Calculated properties

Rb2ZnF6 (space group Fm-3m) / AM05 (remark: doubtful: a missing or small moment may come from starting with too little spin, or none) / DOS within ~0.2 eV of EF 1.392 states/eV per atom
In₂P₃N₅ (space group I-4m2), pressurized to 2 GPa / DFT (PBEsol) / DOS within ~0.2 eV of EF 0.282 states/eV per atom
TiRuIr₆ intermetallic (space group P4/mmm) / r2SCAN meta-GGA / DOS within ~0.2 eV of EF 0.788 states/eV per atom
PdIn₂ intermetallic (space group I4/mcm) / DFT (PBEsol) (remark: doubtful) / DOS within ~0.2 eV of EF 0.370 states/eV per atom
GeSiC (space group P3m1), -2% uniaxial strain along [0001] / r2SCAN+SOC / DOS within ~0.2 eV of EF 0.167 states/eV per atom / axial stress under uniaxial loading (tensile positive) -5.232 GPa
Pt2AgAu5 (space group I4/mmm), -3% uniaxial strain along [110], other dimensions held / r2SCAN+rVV10 / DOS within ~0.2 eV of EF 0.382 states/eV per atom
magnesium neodymium cobalt phosphide (MgNdCo₂P₂) (space group P-3m1) / HSE06 hybrid DFT / DOS within ~0.2 eV of EF 0.336 states/eV per atom / degree of spin polarisation around EF -6.57 % / largest local magnetic moment (spin contribution) 2.891 μ_B
cesium lithium mercury fluoride (CsLiHgF₆) (space group P312) / MS0 / DOS within ~0.2 eV of EF 1.058 states/eV per atom